{"formula": "Cu2AuCl3", "sg": "P-3m1", "xc": "PBEsol", "formation energy from the elements [eV/atom]": -0.14}
{"formula": "BiInCu3Ag", "sg": "P-6m2, No. 187", "xc": "PET-OMat-S (machine-learned potential)", "lowest zone-centre optic mode frequency (negative when imaginary) [cm-1]": -51.28}
{"formula": "CoNa4KO4", "sg": "Pmn2_1, No. 31", "xc": "PBE+U", "unit-cell edge length a [Å]": 8.191, "lattice constant b [Å]": 6.060, "c [Å]": 6.039}
{"formula": "Si2CGe", "sg": "P3m1, No. 156", "xc": "r2SCAN", "average DOS within approximately ±0.2 eV of the Fermi level [states/eV per atom]": 0.184, "Fermi velocity averaged over the Fermi surface [10⁵ m/s]": 4.720}
{"formula": "In3Cu", "sg": "R-3m, No. 166", "xc": "rSCAN", "remark": "doubtful: it includes the strain energy of another functional's geometry", "formation energy from the elements [eV/atom]": 0.08}
{"formula": "Ti2NF2Cl", "sg": "Pmmm, No. 47", "case": "-2% axial strain in the [010] direction", "xc": "PBE", "calculated E_gap [eV]": 0.00}
{"formula": "KI3", "sg": "I4/mmm, No. 139", "case": "lattice parameters set to RbI3 values", "xc": "LDA", "remark": "doubtful: it relaxed to a cell whose proportions differ from the given one's by over 8%", "average DOS within approximately ±0.2 eV of the Fermi level [states/eV per atom]": 0.793}
{"formula": "ZnCd3S3Se", "sg": "Pm, No. 6", "case": "+1.5% axial strain in the [010] direction", "xc": "GLLB-SC", "hole effective mass (harmonic mean over directions) [m_e]": 0.387}
{"formula": "TiZr2HfO8", "sg": "C222, No. 21", "case": "(001) plane strained biaxially by -3%", "xc": "mBJ", "calculated direct gap Eg,dir [eV]": 3.921}
{"formula": "ZnGa2S4", "sg": "R-3m", "xc": "vdW-DF2", "remark": "doubtful: it includes the strain energy of another functional's geometry", "relative energy vs. the I-4 polymorph [meV atom⁻¹]": 97.61}
{"formula": "HgCdBr4", "sg": "P-4m2, No. 115", "case": "(001) plane strained biaxially by -0.75%", "xc": "PBE+D3(BJ)", "calculated E_gap [eV]": 1.72}
{"formula": "BaPI", "sg": "Cc, No. 9", "case": "(010) plane strained biaxially by +1.6%", "xc": "PW91", "remark": "doubtful: the gap is so narrow that the bands may be crossed or inverted", "calculated E_gap [eV]": 0.08}
{"formula": "Hf2NbN3", "sg": "I4/mmm", "case": "-1.2% uniaxial strain along [001]", "xc": "r2SCAN", "mean transverse normal strain [%]": 0.191}
{"formula": "SnS", "sg": "F-43m", "xc": "CHGNet 0.3.0 (machine-learned potential)", "relative energy vs. the Pnma polymorph [meV atom⁻¹]": 106.6}
{"formula": "TiSi2O6", "sg": "C2, No. 5", "case": "+1.6% axial strain in the [010] direction", "xc": "rigid-ion Morse (force field)", "volume per atom [Å³ per atom]": 14.6}
{"formula": "Sn2Au3Pd", "sg": "C2/m, No. 12", "xc": "PBE", "average DOS within approximately ±0.4 eV of the Fermi level [states/eV per atom]": 0.389}